{"compound": "PdNiGe2", "space_group": "Pmn21", "system": "(100) face, 7.1 Å film", "method": "DFT-PBE", "density of states within about 0.4 eV of the Fermi energy [states/eV per atom]": 0.496}
{"compound": "PtPdSe4", "space_group": "P2/m", "system": "neutral Pd antisite on the Se site (Pd_Se) (next to 2 Pd and 1 Pt), 24-atom cell", "method": "rVV10", "density of states within about 0.4 eV of the Fermi energy [states/eV per atom]": 0.364}
{"compound": "TiMoS2Se2", "space_group": "P3m1", "method": "rVV10", "remark": "doubtful", "density of states within about 0.4 eV of the Fermi energy [states/eV per atom]": 0.281}
{"compound": "Pt3S2Se4", "space_group": "P3m1", "system": "Sb substituting for S (site 2 of 2), 1 in 8", "method": "optB88-vdW", "remark": "doubtful: the average over energy may be far from the value at the Fermi level itself, and can even change the other way", "density of states within about 0.4 eV of the Fermi energy [states/eV per atom]": 0.231}
{"compound": "ZrMoSe2Te2", "space_group": "P3m1", "method": "DFT (LDA)", "density of states within about 0.4 eV of the Fermi energy [states/eV per atom]": 0.448}
{"compound": "La2BiO2", "space_group": "I4/mmm", "system": "Ba substituting for La, 1 in 10", "method": "DFT (r2SCAN)", "remark": "doubtful", "density of states within about 0.4 eV of the Fermi energy [states/eV per atom]": 0.168}
{"compound": "TiVSi2", "space_group": "Pmmm", "method": "DFT (r2SCAN)", "density of states within about 0.4 eV of the Fermi energy [states/eV per atom]": 0.639}
{"compound": "AlCu", "space_group": "P-1", "system": "neutral missing Al atom (v_Al) (next to 3 Al and 8 Cu), 30-atom cell", "method": "DFT-PBE", "density of states within about 0.4 eV of the Fermi energy [states/eV per atom]": 0.246}
{"compound": "KLaTa2O6", "space_group": "Cmmm", "system": "N on the O site (N_O) (site 1 of 3), 1 in 18", "method": "DFT-PBE", "density of states within about 0.4 eV of the Fermi energy [states/eV per atom]": 0.246}
{"compound": "B2 RuAl", "system": "neutral interstitial H (H_i), 32-atom cell", "method": "DFT-PBEsol", "density of states within about 0.4 eV of the Fermi energy [states/eV per atom]": 0.677}
{"compound": "BaSrNb2O6", "space_group": "P4/mmm", "system": "neutral missing O atom (v_O) (6-fold site), 30-atom cell", "method": "DFT (r2SCAN)", "density of states within about 0.4 eV of the Fermi energy [states/eV per atom]": 0.280}
{"compound": "Be12Ta", "space_group": "C2/m", "system": "neutral missing Be atom (v_Be) (12-fold site), 26-atom cell", "method": "DFT-PBEsol", "density of states within about 0.4 eV of the Fermi energy [states/eV per atom]": 0.194}
{"compound": "Co3NiFe8", "space_group": "Pm-3m", "system": "Ge on the Fe site (Ge_Fe), 1 in 16", "method": "DFT-PBE", "density of states within about 0.4 eV of the Fermi energy [states/eV per atom]": 0.801, "spin polarisation of the electronic states near the Fermi level [%]": -51.31, "net spin magnetic moment per cell [μ_B]": 51.37, "largest atomic spin magnetic moment [μ_B]": 2.805}
{"compound": "MnRhP4", "space_group": "P2/m", "system": "neutral interstitial O (O_i), 24-atom cell", "method": "DFT-PBE", "remark": "doubtful", "density of states within about 0.4 eV of the Fermi energy [states/eV per atom]": 0.344}
{"compound": "InGaSb2", "space_group": "R3m", "system": "Pb on the Ga site (Pb_Ga) (site 1 of 2), 25% Pb", "method": "MS2", "density of states within about 0.4 eV of the Fermi energy [states/eV per atom]": 0.197}
{"compound": "SbVS4", "space_group": "P-6m2", "method": "PBE+D3(BJ)", "density of states within about 0.4 eV of the Fermi energy [states/eV per atom]": 0.509, "spin polarisation of the electronic states near the Fermi level [%]": -17.34, "largest atomic spin magnetic moment [μ_B]": 0.783}
{"compound": "ZrCl3", "space_group": "P63/mcm", "system": "neutral missing Cl atom (v_Cl), 24-atom cell", "method": "rev-vdW-DF2", "remark": "doubtful", "density of states within about 0.4 eV of the Fermi energy [states/eV per atom]": 0.735}
{"compound": "TiTaSi4", "space_group": "C2/m", "method": "DFT-PBE", "density of states within about 0.4 eV of the Fermi energy [states/eV per atom]": 0.419}
{"compound": "MgB2Si2", "space_group": "Pnnm", "method": "LAK", "density of states within about 0.4 eV of the Fermi energy [states/eV per atom]": 0.173}
{"compound": "LiFeP", "space_group": "P4/nmm", "method": "DFT-PBE", "density of states within about 0.4 eV of the Fermi energy [states/eV per atom]": 0.504}
{"compound": "IrCoNiAl3", "space_group": "P4mm", "method": "DFT-PBEsol", "density of states within about 0.4 eV of the Fermi energy [states/eV per atom]": 0.407, "spin polarisation of the electronic states near the Fermi level [%]": 8.95, "largest atomic spin magnetic moment [μ_B]": 0.464}
{"compound": "SrAuSi3", "space_group": "I4mm", "system": "Ag substituting for Au, 1 in 5", "method": "vdW-DF-C09", "density of states within about 0.4 eV of the Fermi energy [states/eV per atom]": 0.268}
{"compound": "WTaGe2Si2", "space_group": "F222", "method": "DFT (r2SCAN)", "density of states within about 0.4 eV of the Fermi energy [states/eV per atom]": 0.342}
{"compound": "Be12Ti", "space_group": "C2/m", "system": "neutral missing Be atom (v_Be) (10-fold site), 26-atom cell", "method": "DFT-PBEsol", "density of states within about 0.4 eV of the Fermi energy [states/eV per atom]": 0.217}
{"compound": "ZrSnTe4", "space_group": "C2/m", "method": "rVV10", "density of states within about 0.4 eV of the Fermi energy [states/eV per atom]": 0.500}
{"compound": "Fe5Co4Pt", "space_group": "P4/mmm", "method": "LAK", "density of states within about 0.4 eV of the Fermi energy [states/eV per atom]": 0.419, "spin polarisation of the electronic states near the Fermi level [%]": -44.79, "largest atomic spin magnetic moment [μ_B]": 3.173}
{"compound": "MnPd2Li", "space_group": "Fm-3m", "system": "Bi on the Li site (Bi_Li), 1 in 8", "method": "DFT-PBEsol", "density of states within about 0.4 eV of the Fermi energy [states/eV per atom]": 0.367, "spin polarisation of the electronic states near the Fermi level [%]": -19.33, "largest atomic spin magnetic moment [μ_B]": 3.821}
{"compound": "WTiSe4", "space_group": "P-6m2", "method": "optB86b-vdW", "density of states within about 0.4 eV of the Fermi energy [states/eV per atom]": 0.319}
{"compound": "ZrHf2Ta2N5", "space_group": "Imm2", "method": "DFT (r2SCAN)", "density of states within about 0.4 eV of the Fermi energy [states/eV per atom]": 0.358}
{"compound": "TiW", "space_group": "Cmmm", "system": "Hf substituting for Ti, 6.25% Hf", "method": "DFT (LDA)", "density of states within about 0.4 eV of the Fermi energy [states/eV per atom]": 1.193}
{"compound": "Ge2InSbTe5", "space_group": "P3m1", "system": "neutral missing Sb atom (v_Sb), 36-atom cell", "method": "DFT (r2SCAN)", "remark": "doubtful", "density of states within about 0.4 eV of the Fermi energy [states/eV per atom]": 0.276}
{"compound": "C14 HfAl2", "method": "DFT (LDA)", "density of states within about 0.4 eV of the Fermi energy [states/eV per atom]": 0.356}